When orthorhombic Ca6Zn2In (Immm) is calculated with r2SCAN, the volume is 31.4 Å³/atom. When rhombohedral Cu3Ni3Te8 (R-3m) is calculated with r2SCAN, the volume is 22.9 Å³/atom. We ran r2SCAN on orthorhombic CaRuCu (Imma) and found that its volume is 17.1 Å³/atom. When tetragonal Sc2AuZn (P4/mmm) is calculated with r2SCAN, the volume is 18.9 Å³/atom.